Simulation summary

CoNi$_2$Fe$_3$ (C2/m, #12) by SevenNet-0 (machine-learned potential) (remark: doubtful: the cell and its end members may not have kept one structure) => ΔE$_{mix}$ vs. P4/mmm NiFe and P4/mmm CoFe 14.85 meV per atom